Calculated properties

CaSnSeS (space group Pmm2), conduction-band electrons / r2SCAN + SOC (remark: The undoped crystal's own electrons and holes change the coefficient by 10 μV/K or more up to 10¹⁸ per cm³ at 300 K, up to 10¹⁹ at 600 K and up to 10¹⁹ at 900 K, and the second set's often at heavier doping and lower temperature too. Those values, of which some even have their sign reversed, hang on the gap, and on giving electrons and holes the same relaxation time. r2SCAN usually makes a gap too narrow. HSE06 gives these bands a gap of 0.13 eV) / Seebeck coefficient at 900 K (doping 1e+18 per cm³) 25 μV/K / Seebeck coefficient at 900 K (doping 1e+19 per cm³) -69 μV/K / Seebeck coefficient at 900 K (doping 1e+20 per cm³) -150 μV/K
ordered Mg₀.₂Cd₀.₈O (space group I4̄), conduction-band electrons / HSE06 + SOC / Seebeck coefficient at 900 K (doping 1e+18 per cm³) -451 μV/K / Seebeck coefficient at 900 K (doping 1e+19 per cm³) -258 μV/K / Seebeck coefficient at 900 K (doping 1e+20 per cm³) -100 μV/K
BaAu2SiS4 (space group I222), holes / HSE06 + SOC / Seebeck coefficient at 900 K (doping 1e+18 per cm³) 549 μV/K / Seebeck coefficient at 900 K (doping 1e+19 per cm³) 352 μV/K / Seebeck coefficient at 900 K (doping 1e+20 per cm³) 167 μV/K
C8H4N4O2Pb (space group C2221), holes / HSE06 + SOC (remark: The holes are so heavy that they may hop rather than move in bands, which the calculation assumes) / Seebeck coefficient at 900 K (doping 1e+18 per cm³) 823 μV/K / Seebeck coefficient at 900 K (doping 1e+19 per cm³) 625 μV/K / Seebeck coefficient at 900 K (doping 1e+20 per cm³) 427 μV/K / Seebeck coefficient at 900 K (doping 1e+21 per cm³) 233 μV/K
CaPtP (space group Pmc2₁), conduction-band electrons / r2SCAN + SOC (remark: The undoped crystal's own electrons and holes change the coefficient by 10 μV/K or more up to 10²⁰ per cm³ at 300 K, up to 10²⁰ at 600 K and up to 10²¹ at 900 K, and the second set's often at heavier doping and lower temperature too. Those values hang on the overlap, and on giving electrons and holes the same relaxation time. r2SCAN can close a real gap. HSE06 gives these bands no gap) / Seebeck coefficient at 900 K (doping 1e+18 per cm³) -43 μV/K / Seebeck coefficient at 900 K (doping 1e+19 per cm³) -44 μV/K / Seebeck coefficient at 900 K (doping 1e+20 per cm³) -61 μV/K / Seebeck coefficient at 900 K (doping 1e+21 per cm³) -104 μV/K
claudetite (diarsenic trioxide), conduction-band electrons / HSE06 + SOC / Seebeck coefficient at 900 K (doping 1e+18 per cm³) -700 μV/K / Seebeck coefficient at 900 K (doping 1e+19 per cm³) -502 μV/K / Seebeck coefficient at 900 K (doping 1e+20 per cm³) -307 μV/K / Seebeck coefficient at 900 K (doping 1e+21 per cm³) -134 μV/K
Cs2AgNbS4 (space group Fddd), electrons / HSE06 + SOC / Seebeck coefficient at 900 K (doping 1e+18 per cm³) -786 μV/K / Seebeck coefficient at 900 K (doping 1e+19 per cm³) -588 μV/K / Seebeck coefficient at 900 K (doping 1e+20 per cm³) -390 μV/K / Seebeck coefficient at 900 K (doping 1e+21 per cm³) -194 μV/K
barium aluminum tantalate (space group Fm3̄m), hole carriers / r2SCAN + SOC / Seebeck coefficient at 900 K (doping 1e+18 per cm³) 858 μV/K / Seebeck coefficient at 900 K (doping 1e+19 per cm³) 660 μV/K / Seebeck coefficient at 900 K (doping 1e+20 per cm³) 461 μV/K / Seebeck coefficient at 900 K (doping 1e+21 per cm³) 264 μV/K